Mg2MoC2F (P-6m2) was studied in DFT-PBEsol, where its density equals 4.280 g/cm³, its mean distance to the nearest neighbour equals 2.022 Å, its lattice constant a equals 3.136 Å, its lattice constant c equals 8.545 Å and its mean distance from the C site to its 6 nearest neighbours equals 2.171 Å.
Within DFT-PBE, KScMg2F8 (Cm) is found to have a density of 2.893 g/cm³, a mean distance to the nearest neighbour of 2.025 Å, a lattice constant a of 15.23 Å, a lattice constant b of 3.834 Å, a lattice constant c of 5.600 Å and a β of the conventional cell of 92.65 °.
Within DFT-PBEsol, Sr2ScBiO6 (C2/c) is found to have a density of 6.372 g/cm³, a mean distance to the nearest neighbour of 2.179 Å, a lattice constant a of 8.132 Å, a lattice constant b of 8.214 Å, a lattice constant c of 8.195 Å and a β of the conventional cell of 90.04 °.
LuPd2 (I4/mmm) was studied in DFT-PBE, where its density equals 11.52 g/cm³, its mean distance to the nearest neighbour equals 2.902 Å, its lattice constant a equals 3.512 Å, its lattice constant c equals 9.064 Å and its mean distance from the Pd site to its 10 nearest neighbours equals 2.931 Å.
Within DFT-PBEsol, HfZn (Pm-3m) is found to have a density of 11.74 g/cm³, a mean distance to the nearest neighbour of 2.819 Å, a lattice constant a of 3.255 Å and a mean distance from the Hf site to its 8 nearest neighbours of 2.819 Å.
Within DFT-PBEsol, Zr2GeSiO8 (Pmmm) is found to have a density of 5.221 g/cm³, a mean distance to the nearest neighbour of 1.924 Å, a lattice constant a of 3.024 Å, a lattice constant b of 6.512 Å, a lattice constant c of 6.640 Å and a mean distance from the Zr site to its 6 nearest neighbours of 2.045 Å.
Within DFT-PBE, Pb3ZnSSe3 (R3m) is found to have a density of 6.083 g/cm³, a mean distance to the nearest neighbour of 2.596 Å, a lattice constant a of 8.364 Å, a lattice constant c of 12.92 Å and a mean distance from the Pb site to its 4 nearest neighbours of 2.959 Å.
TaSTe (P-6m2) was studied in PBE+D3(BJ), where its density equals 8.795 g/cm³, its mean distance to the nearest neighbour equals 2.639 Å, its lattice constant a equals 3.375 Å, its lattice constant c equals 13.04 Å and its mean distance from the Ta site to its 6 nearest neighbours equals 2.639 Å.
Within DFT-PBEsol, 4H-SiC is found to have a density of 3.221 g/cm³, a mean distance to the nearest neighbour of 1.885 Å, a lattice constant a of 3.078 Å, a lattice constant c of 10.08 Å and a shortest distance from Si to another atom of 1.883 Å. In the lab, it shows a density of 3.2 g/cm³ (4H) and a = 3.08, c = 10.082 Å (4H, 298 K).
Within DFT-PBE, HfNbGe2Si2 (C2) is found to have a density of 8.044 g/cm³, a mean distance to the nearest neighbour of 2.641 Å, a lattice constant a of 5.046 Å, a lattice constant b of 8.677 Å, a lattice constant c of 5.119 Å and a β of the conventional cell of 119.4 °.
Within DFT-PBE, Mg2PbP2 (P-4m2) is found to have a density of 4.741 g/cm³, a mean distance to the nearest neighbour of 2.714 Å, a lattice constant a of 3.769 Å, a lattice constant c of 7.836 Å and a mean distance from the Mg site to its 5 nearest neighbours of 2.711 Å.
AuCuFe2P2 (P-4m2) was studied in DFT-PBE, where its density equals 8.624 g/cm³, its mean distance to the nearest neighbour equals 2.310 Å, its lattice constant a equals 3.374 Å, its lattice constant c equals 7.341 Å and its mean distance from the P site to its 5 nearest neighbours equals 2.436 Å.
Pt3Al4 (C2/m) was studied in DFT-PBEsol, where its density equals 11.27 g/cm³, its mean distance to the nearest neighbour equals 2.563 Å, its lattice constant a equals 8.631 Å, its lattice constant b equals 3.579 Å, its lattice constant c equals 6.621 Å and its β of the conventional cell equals 92.85 °.
cubic double perovskite Ba2ZnWO6 (+2.4% strain applied along the [110] axis) was studied in DFT-PBEsol, where its density equals 7.699 g/cm³, its mean distance to the nearest neighbour equals 2.130 Å, its shortest distance from O to its first shell of neighbours equals 1.928 Å, its longest distance from O to its first shell of neighbours equals 2.158 Å and its mean transverse strain equals -0.669 %.
Ni3Sn3In (Cm) was studied in DFT-PBE, where its density equals 8.350 g/cm³, its mean distance to the nearest neighbour equals 2.603 Å, its lattice constant a equals 12.40 Å, its lattice constant b equals 4.118 Å, its lattice constant c equals 5.223 Å and its β of the conventional cell equals 105.2 °.
Mg4CuS5 (I4/mmm) was studied in DFT-PBEsol, where its density equals 3.193 g/cm³, its mean distance to the nearest neighbour equals 2.504 Å, its lattice constant a equals 3.617 Å, its lattice constant c equals 25.52 Å and its mean distance from the S site to its 6 nearest neighbours equals 2.556 Å.
zinc-blende BeTe was studied in DFT-PBEsol, where its density equals 5.147 g/cm³, its mean distance to the nearest neighbour equals 2.428 Å, its lattice constant a equals 5.607 Å and its shortest distance from Be to another atom equals 2.428 Å. When it is measured, the density is 5.09 g/cm³ and a = 5.627 Å (B3).
Within DFT-PBEsol, Si2TaGeO8 (Pmm2) is found to have a density of 5.576 g/cm³, a mean distance to the nearest neighbour of 1.810 Å, a lattice constant a of 2.796 Å, a lattice constant b of 3.586 Å, a lattice constant c of 13.00 Å and a mean distance from the Si site to its 4 nearest neighbours of 1.772 Å.
ordered HgSe0.5Te0.5 (R3m) was studied in DFT-PBE, where its density equals 7.457 g/cm³, its mean distance to the nearest neighbour equals 2.756 Å, its lattice constant a equals 4.577 Å and its mean distance from the Hg site to its 4 nearest neighbours equals 2.802 Å.
GaBNP (P3m1) was studied in rev-vdW-DF2, where its density equals 4.021 g/cm³, its mean distance to the nearest neighbour equals 1.947 Å, its lattice constant a equals 3.104 Å, its lattice constant c equals 12.42 Å and its mean distance from the Ga site to its first shell of neighbours equals 2.251 Å.
Within DFT-PBEsol, Sn2N2S (P63/mmc) is found to have a density of 6.632 g/cm³, a mean distance to the nearest neighbour of 2.267 Å, a lattice constant a of 3.558 Å, a lattice constant c of 13.59 Å and a mean distance from the Sn site to its 4 nearest neighbours of 2.182 Å.
4H-ZnS (initial symmetry P63mc) was studied in DFT-PBEsol, where its density equals 4.204 g/cm³, its mean distance to the nearest neighbour equals 2.320 Å, its lattice constant a equals 3.787 Å, its lattice constant c equals 12.40 Å and its shortest distance from Zn to another atom equals 2.319 Å. Measurements on it find a = 3.82, c = 12.48 Å (4H). Measurements on ZnS (phase not stated) find a density of 4.08 g/cm³ (CVD).
NaTl-type LiGa was studied in DFT-PBEsol, where its density equals 4.254 g/cm³.
rock-salt GaAs (Fm-3m) was studied in DFT-PBEsol, where its density equals 6.391 g/cm³, its mean distance to the nearest neighbour equals 2.659 Å, its lattice constant a equals 5.317 Å and its shortest distance from Ga to another atom equals 2.659 Å. In the lab, GaAs (zincblende, F-43m) shows a density of 5.31 g/cm³ (300 K).